Simulation summary

Q: What does r2SCAN+rVV10 give for a Pca2_1 HfO$_{2}$ (010) slab in vacuum (2 cation layers) (P ∥ c, 2 × (O → 2 F) per face, 26 Å² cell) (remark: not checked against measurements; it may have no barrier to the lower form; only metastable; the k-mesh can miss a band edge)?
A: The ionisation energy I (mean of top and bottom faces) is 10.48 eV, the E$_{ea}$ averaged over the two sides is 4.35 eV and the theoretical energy gap (counting any surface states) is 6.14 eV.